- bare Ge(100), with buckled dimers (p(2×2)), N atom (in C8H24N4Ta; bonded to 2 C and Ta; N-C 1.45 to 1.46 Å, N-Ta 1.96 Å; one of 2 alike) of the adsorbed product of the step Ta(NMe2)5 → Ta(NMe2)4* + NMe2*, coverage 0.78 per nm²: PBEsol ΔSCF on r²SCAN+rVV10 geometries (remark: its lab check passed, but had no case like this; the product may have lower forms) N 1s core-level binding energy (CLBE, from the surface's pre-adsorption vacuum level, aligned to one measured peak) 403.49 eV
- bare, distorted (100) surface of cubic TaN, N atom (bonded to O, and to Ta of the surface) of intact adsorbed NO, at a coverage of 0.65/nm²: r²SCAN ΔSCF on r²SCAN+rVV10 geometries (remark: its lab check passed, but had no case like this; the thin slab distorts; the surface is metastable, as it has a lower form; the slab is probably too thin, so it may be 0.4 eV off; a bond of the surface opens) N 1s BE (vs. EF, one-point calibration to experiment) 397.62 eV, N 1s CLS relative to the substrate component -0.80 eV, N 1s CLS in the initial-state approximation, relative to the substrate peak -0.86 eV, N 1s core-level shift from the substrate line (final-state part only) 0.06 eV
- hydroxylated monoclinic HfO2(-111) surface (2.3 terminal OH/nm², 2.3 bridging OH/nm²), N atom (in C9H16HfN2; bonded to 2 C and Hf, and to Hf of the surface; N-C 1.38 to 1.47 Å, N-Hf 2.30 Å, N-surface Hf 2.37 Å) of the adsorbed product of the step O-Hf(C5H5)(NMe2)2* + O → O-Hf(C5H5)(NMe2)(NMeCH2)* + OH (earlier: HfCp(NMe2)3 binds at O-H and loses NMe2 as HNMe2), at a coverage of 0.76/nm²: HSE06 ΔSCF on r²SCAN+rVV10 geometries (remark: its lab check passed, but had no case like this; the product may have lower forms) N 1s core-level binding energy (CLBE, from the surface's pre-adsorption vacuum level, aligned to one measured peak) 403.66 eV
- bare Si(100) slab with p(2×2) dimer buckling, N atom (bonded to 2 C and Si, and to Si of the surface; one of 2 alike) of intact adsorbed SiH2(NEt2)2, at a coverage of 0.42/nm²: r²SCAN ΔSCF on r²SCAN+rVV10 geometries (remark: its lab check passed, but had no case like this; partly dissociated, with a bond stretched by over 18%; at best metastable, as a reacted form is lower) N 1s core-level binding energy (CLBE, from the surface's pre-adsorption vacuum level, aligned to one measured peak) 403.98 eV
- ZrO2(001) (monoclinic, hydroxylated, bridging OH at 7.5 nm⁻²), N atom (in C9H24N3Zr; bonded to 2 C and Zr; one of 2 alike) of the adsorbed product of the step O-H* + Zr(NEtMe)4 → O-Zr(NEtMe)3* + HNEtMe, at a coverage of 0.93/nm²: r²SCAN ΔSCF on r²SCAN+rVV10 geometries (remark: its lab check passed, but had no case like this; the product may have lower forms) N 1s core-level binding energy (CLBE, from the surface's pre-adsorption vacuum level, aligned to one measured peak) 402.29 eV
- bare (100) face of TiN, N atom (in H3N2; bonded to H and N, and to Ti of the surface) of the adsorbed product of the step N2H4 → NHNH2* + H* (N2H4 dissociates at a bond to H), at a coverage of 0.86/nm²: r²SCAN ΔSCF on r²SCAN+rVV10 geometries (remark: its lab check passed, but had no case like this; the program warned about the relaxation's electronic state; the product may have lower forms) N 1s BE (vs. EF, one-point calibration to experiment) 398.25 eV, N 1s CLS relative to the substrate component 1.03 eV, N 1s CLS in the initial-state approximation, relative to the substrate peak -0.17 eV, N 1s core-level shift from the substrate line (final-state part only) 1.20 eV
- (101) face of alpha-cristobalite SiO2 carrying 4.9 hydroxyls per square nanometre as single silanols, N atom (in C8H21N2Sn; bonded to 2 C and Sn; accepting an H bond from O; one of 2 alike) of the adsorbed product of the step O-H* + Sn(tBu)(NMe2)3 → O-Sn(tBu)(NMe2)2* + HNMe2, at a coverage of 0.61/nm²: HSE06 ΔSCF on r²SCAN+rVV10 geometries (remark: its lab check passed, but had no case like this; the product may have lower forms) N 1s core-level binding energy (CLBE, from the surface's pre-adsorption vacuum level, aligned to one measured peak) 404.24 eV
- bare β-Si3N4 (0001) surface, N atom (bonded to 2 C and Ta, and to Si of the surface; one of 2 alike) of intact adsorbed Ta(NtBu)(NEt2)3, at a coverage of 0.67/nm²: PBEsol ΔSCF on r²SCAN+rVV10 geometries (remark: its lab check passed, but had no case like this; the surface is metastable, as it has a lower form) N 1s core-level binding energy (CLBE, from the surface's pre-adsorption vacuum level, aligned to one measured peak) 404.96 eV, N 1s CLS relative to the substrate component 2.15 eV
- AlN(10-10) slab with each top Al terminated by a single NH2 and each top N by a single H, surface N atom (bonded to 2 H and Al, and to Ga of the adsorbate; donating 2 H bonds to N; 0.1 Å above the adsorbate-free surface's top heavy atom) beside intact adsorbed GaMe3, at a coverage of 1.08/nm²: PBEsol ΔSCF on r²SCAN+rVV10 geometries (remark: its lab check passed, but had no case like this) N 1s core-level binding energy (CLBE, from the surface's pre-adsorption vacuum level, aligned to one measured peak) 402.49 eV, N 1s CLS relative to the substrate component 1.55 eV